Simulation summary

Calculations on KMgSb [P4/nmm] with r2SCAN+rVV10 yield a formation energy from the elements of -0.74 eV/atom.
With r2SCAN meta-GGA, we obtain for K₆NaCaSc(CN₂)₆ [R3m] a formation energy from the elements of -0.76 eV/atom.
With HSE06 hybrid DFT, we obtain for AgInGa₂As₂S₂ [Pmc2₁] a formation energy from the elements of -0.50 eV/atom.
With r2SCAN meta-GGA, we obtain for Lu₇ThV₅Re₂OsB₃₂ [Pm] a formation energy from the elements of -0.75 eV/atom.
Calculations on KV₄O₈ [I4/m] with HSE06 hybrid DFT yield a formation energy from the elements of -2.59 eV/atom.
With r2SCAN+rVV10, we obtain for CsKIn₂Sb₈ [P2] a formation energy from the elements of -0.26 eV/atom.
Calculations on NaDyS₂ [R-3m] with r2SCAN+rVV10 yield a formation energy from the elements of -2.16 eV/atom.
With r2SCAN+rVV10, we obtain for In₄SnTe₄ [I-4] a formation energy from the elements of -0.36 eV/atom.
Calculations on LiBeSc₂Ti₄N₇ [R3m] with r2SCAN meta-GGA yield a formation energy from the elements of -1.75 eV/atom.
With r2SCAN meta-GGA, we obtain for La₂Lu₆Ga [I4/mmm] a formation energy from the elements of -0.09 eV/atom.
With r2SCAN meta-GGA, we obtain for Sr3La2Al2O7(O2)2 [C2/c] a formation energy from the elements of -3.02 eV/atom.
Measurements on ZnTiO3 (R-3) find a formation enthalpy of -309.1 kcal/mol (298 K). Calculations on LiNbO3-type ZnTiO3 [R3c] with HSE06 hybrid DFT yield a formation energy from the elements of -2.50 eV/atom.
Calculations on PoS₂ [P-3m1] with vdW-DF-cx yield a formation energy from the elements of -0.09 eV/atom.
Calculations on Si₁₁As₄ [P-3m1] with r2SCAN meta-GGA yield a formation energy from the elements of -0.04 eV/atom.
Calculations on CoNiP₄ [P2₁2₁2] with DFT (PBEsol) yield a formation energy from the elements of -0.57 eV/atom.
With r2SCAN meta-GGA, we obtain for BaRh₂Ge₂ [I4/mmm] a formation energy from the elements of -0.82 eV/atom.
Calculations on AlBO₃ [P2₁/c] with r2SCANh yield a formation energy from the elements of -2.95 eV/atom.
Calculations on Ba2BiGaO6 [Fm-3m] with r2SCAN meta-GGA yield a formation energy from the elements of -2.16 eV/atom.
Calculations on ordered In₀.₁₂₅Ga₀.₈₇₅N [Cm] with r2SCAN meta-GGA yield a formation energy from the elements of -0.55 eV/atom.
In the lab, VN (fcc, Fm-3m) shows a formation enthalpy of -217.1 kJ/mol. With r2SCAN meta-GGA, we obtain for VN [P6₃mc] a formation energy from the elements of -0.97 eV/atom.
With r2SCAN+rVV10, we obtain for NbSI₂ [P1] a formation energy from the elements of -0.72 eV/atom.
Calculations on LiAlSiTe₄ [Pm] with r2SCAN+rVV10 yield a formation energy from the elements of -0.43 eV/atom.
Calculations on Li₂Ba₃Zr(PO₄)₄ [P3] with r2SCAN meta-GGA yield a formation energy from the elements of -2.98 eV/atom.
Experimentally, NbO2 (I41/a) has a formation enthalpy of -796.6 kJ/mol (298 K). Calculations on alpha-NbO2 [I41/a] with r2SCAN meta-GGA yield a formation energy from the elements of -2.79 eV/atom.
With r2SCAN+U, we obtain for Mg₃₀NiCrO₃₂ [P4/mmm] a formation energy from the elements of -2.94 eV/atom.
With r2SCAN+U, we obtain for Ca2WO5 [Pna21] a formation energy from the elements of -2.92 eV/atom.
With DFT (PBEsol), we obtain for Lu₄Sc₄OsIr₇ [P-43m] a formation energy from the elements of -0.85 eV/atom.
With r2SCAN meta-GGA, we obtain for CsCo₂As₂ [I4/mmm] a formation energy from the elements of -0.37 eV/atom.
Measurements on MoN (phase not stated) find a formation enthalpy of -17 kcal/mol. Calculations on MoN [P-6m2] with r2SCAN meta-GGA yield a formation energy from the elements of -0.48 eV/atom.
With r2SCAN meta-GGA, we obtain for MgGa3GeN5 [C2221] a formation energy from the elements of -0.66 eV/atom.
Calculations on RuBe₃ [Pmma] with r2SCAN meta-GGA yield a formation energy from the elements of -0.38 eV/atom.
With r2SCAN meta-GGA, we obtain for Sr₂CaOs₉Pt₃Sb₃₆ [P-3] a formation energy from the elements of -0.33 eV/atom.